Simulation summary

Q: What does DFT (r2SCAN) give for Ni6ZnIn in P4/mmm?
A: The imaginary part of the interband dielectric function at 3 eV is 8.4 and the imaginary part of the interband dielectric function at 5 eV is 7.2.

Q: What does DFT (r2SCAN) give for ScPd6Au2 in P42/mnm?
A: The imaginary part of the interband dielectric function at 0.5 eV is 64, the imaginary part of the interband dielectric function at 0.75 eV is 38, the imaginary part of the interband dielectric function at 1 eV is 32, the imaginary part of the interband dielectric function at 1.25 eV is 25, the imaginary part of the interband dielectric function at 1.5 eV is 23 and the imaginary part of the interband dielectric function at 2 eV is 20.

Task: estimate the DFT (r2SCAN) result for Er2Ni12P7 in P-6.
Answer: imaginary part of the interband dielectric function at 0.5 eV 92, imaginary part of the interband dielectric function at 0.75 eV 47, imaginary part of the interband dielectric function at 1 eV 41, imaginary part of the interband dielectric function at 1.25 eV 29, imaginary part of the interband dielectric function at 1.5 eV 20 and imaginary part of the interband dielectric function at 2 eV 14

Q: What does DFT (r2SCAN) give for Hf4AuC2 in Cmcm?
A: The imaginary part of the interband dielectric function at 3 eV is 9.2 and the imaginary part of the interband dielectric function at 5 eV is 8.0.

Task: estimate the DFT (r2SCAN) result for V5GeSi2 in I4/mcm.
Answer: imaginary part of the interband dielectric function at 3 eV 14 and imaginary part of the interband dielectric function at 5 eV 8.1

Q: What does DFT (r2SCAN) give for MgNiAs in Pnma?
A: The imaginary part of the interband dielectric function at 3 eV is 13 and the imaginary part of the interband dielectric function at 5 eV is 7.1.

Q: What does DFT (r2SCAN) give for Sr2LaPd2 in P4/mbm?
A: The imaginary part of the interband dielectric function at 3 eV is 11 and the imaginary part of the interband dielectric function at 5 eV is 4.4.

Q: What does DFT (r2SCAN) give for Sc4PdPt3 in P4/mmm?
A: The imaginary part of the interband dielectric function at 3 eV is 3.0 and the imaginary part of the interband dielectric function at 5 eV is 19.

Q: What does DFT (r2SCAN) give for Y2AgAu6 in C2/m?
A: The imaginary part of the interband dielectric function at 0.5 eV is 58, the imaginary part of the interband dielectric function at 0.75 eV is 41, the imaginary part of the interband dielectric function at 1 eV is 31, the imaginary part of the interband dielectric function at 1.25 eV is 25, the imaginary part of the interband dielectric function at 1.5 eV is 18 and the imaginary part of the interband dielectric function at 2 eV is 13.

Q: What does DFT (r2SCAN) give for NiAl in Pmmn?
A: The imaginary part of the interband dielectric function at 0.5 eV is 60, the imaginary part of the interband dielectric function at 0.75 eV is 30, the imaginary part of the interband dielectric function at 1 eV is 15, the imaginary part of the interband dielectric function at 1.25 eV is 12, the imaginary part of the interband dielectric function at 1.5 eV is 12 and the imaginary part of the interband dielectric function at 2 eV is 11.

Task: estimate the DFT (r2SCAN) result for Ca3Pd2Au2Ge4 in Immm.
Answer: imaginary part of the interband dielectric function at 0.5 eV 44, imaginary part of the interband dielectric function at 0.75 eV 37, imaginary part of the interband dielectric function at 1 eV 29, imaginary part of the interband dielectric function at 1.25 eV 26, imaginary part of the interband dielectric function at 1.5 eV 18 and imaginary part of the interband dielectric function at 2 eV 9.2

Q: What does DFT (r2SCAN) give for Sr12Ag6In in Im-3?
A: The imaginary part of the interband dielectric function at 0.5 eV is 82, the imaginary part of the interband dielectric function at 0.75 eV is 52, the imaginary part of the interband dielectric function at 1 eV is 25, the imaginary part of the interband dielectric function at 1.25 eV is 16, the imaginary part of the interband dielectric function at 1.5 eV is 14 and the imaginary part of the interband dielectric function at 2 eV is 11.

Task: estimate the DFT (r2SCAN) result for Ba2Zn2Sn3 in Cmcm.
Answer: imaginary part of the interband dielectric function at 0.5 eV 29, imaginary part of the interband dielectric function at 0.75 eV 21, imaginary part of the interband dielectric function at 1 eV 18, imaginary part of the interband dielectric function at 1.25 eV 22, imaginary part of the interband dielectric function at 1.5 eV 27 and imaginary part of the interband dielectric function at 2 eV 25

Q: What does DFT (r2SCAN) give for LaTa2Ru3 in P4/mmm?
A: The imaginary part of the interband dielectric function at 3 eV is 26 and the imaginary part of the interband dielectric function at 5 eV is 14.

Task: estimate the DFT (r2SCAN) result for TaCrP in P4/nmm.
Answer: imaginary part of the interband dielectric function at 0.5 eV 64, imaginary part of the interband dielectric function at 0.75 eV 52, imaginary part of the interband dielectric function at 1 eV 41, imaginary part of the interband dielectric function at 1.25 eV 38, imaginary part of the interband dielectric function at 1.5 eV 37 and imaginary part of the interband dielectric function at 2 eV 27

Task: estimate the DFT (r2SCAN) result for Ti2Ni4Al3 in P-3m1.
Answer: imaginary part of the interband dielectric function at 3 eV 24 and imaginary part of the interband dielectric function at 5 eV 7.9

Q: What does DFT (r2SCAN) give for CrB-type NbB in Cmcm?
A: The imaginary part of the interband dielectric function at 3 eV is 13 and the imaginary part of the interband dielectric function at 5 eV is 14.

Q: What does r2SCAN+rVV10 give for Sr2Sn2N in P21/m?
A: The imaginary part of the interband dielectric function at 3 eV is 11 and the imaginary part of the interband dielectric function at 5 eV is 6.3.

Q: What does DFT (r2SCAN) give for Fe6AlGe in P4/mmm?
A: The imaginary part of the interband dielectric function at 0.5 eV is 48, the imaginary part of the interband dielectric function at 0.75 eV is 24, the imaginary part of the interband dielectric function at 1 eV is 17, the imaginary part of the interband dielectric function at 1.25 eV is 18, the imaginary part of the interband dielectric function at 1.5 eV is 19 and the imaginary part of the interband dielectric function at 2 eV is 18.

Task: estimate the DFT (r2SCAN) result for SrAu2Zn3 in C2/m.
Answer: imaginary part of the interband dielectric function at 3 eV 5.5 and imaginary part of the interband dielectric function at 5 eV 4.2

Task: estimate the DFT (r2SCAN) result for BaPd4Zn8 in I4/mmm.
Answer: imaginary part of the interband dielectric function at 0.5 eV 111, imaginary part of the interband dielectric function at 0.75 eV 52, imaginary part of the interband dielectric function at 1 eV 32, imaginary part of the interband dielectric function at 1.25 eV 20, imaginary part of the interband dielectric function at 1.5 eV 15 and imaginary part of the interband dielectric function at 2 eV 13

Task: estimate the DFT (r2SCAN) result for Sr3Ni4As4 in Immm.
Answer: imaginary part of the interband dielectric function at 3 eV 5.2 and imaginary part of the interband dielectric function at 5 eV 6.8

Task: estimate the DFT (r2SCAN) result for Ba2AuSi in Cmcm.
Answer: imaginary part of the interband dielectric function at 0.5 eV 7.4, imaginary part of the interband dielectric function at 0.75 eV 21, imaginary part of the interband dielectric function at 1 eV 22, imaginary part of the interband dielectric function at 1.25 eV 20, imaginary part of the interband dielectric function at 1.5 eV 13 and imaginary part of the interband dielectric function at 2 eV 7.1

Q: What does DFT (r2SCAN) give for Pd5Pt3 in R-3m?
A: The imaginary part of the interband dielectric function at 3 eV is 10 and the imaginary part of the interband dielectric function at 5 eV is 4.2.